DFT results

According to TASK on r²SCAN geometries, InGaZnO4 (R3m) with V on 11.1% of the Ga sites (1.4×10²¹ cm⁻³) (crystal with Ga and Zn in separate layers, periodic array of neutral dopants, at the undoped r2SCAN lattice, site symmetry m, no spin-orbit coupling) (remark: not checked against measurements; another form is close in energy, and other methods may prefer it) has an average energy of the lowest majority-spin V d-like level in the conduction band referenced to the VBM of 3.49 eV, a bottom edge of the lowest V d level (majority spin) in the CB relative to the VBM of 3.29 eV, an E_top − E_VBM of the lowest majority-spin V d resonance in the conduction band of 3.70 eV, an occupation of the lowest conduction-band V d level in the majority spin channel of 0.0 % and a V weight of the lowest majority-spin V d level in the conduction band of 75 %.